DFT results

orthorhombic La2CN3Cl (Cmmm, no. 65) by r²SCAN => shear modulus μ 26 GPa, E-modulus 71 GPa
tetragonal SnGaCuS4 (I-4, no. 82) by r²SCAN => shear modulus μ 26 GPa, E-modulus 65 GPa
BaPd2P (P4/nmm) by r²SCAN => shear modulus μ 31 GPa, E-modulus 81 GPa
triclinic NbUO4Cl2 (P-1, no. 2) by r2SCAN+rVV10 => shear modulus μ 24 GPa, E-modulus 59 GPa